DFT results

formula & space group & case & functional & remark & migration barrier Em [eV] \\
\hline
wurtzite AlN & P63mc & C migration by the vacancy mechanism, path: the lowest for long-range travel within one plane, on N's site, paired with a vacancy of N, charge +2 & r2SCAN & not checked against measurements & 3.39 \\